Computed values

* Zr<sub>2</sub>SeS<sub>3</sub> in C2/m, #12: r²SCAN+rVV10 elastic stiffness C46 -23.3 GPa